Simulation summary

Within rev-vdW-DF2, cyclo[CH₂CH₂CH₂CH₂CH]* → cyclo[CH₂CH₂CH₂CHCH]* + H* on Ru(10-11) (remark: not checked against measurements) is found to have a ΔE_rxn (species adsorbed separately) of -0.64 eV.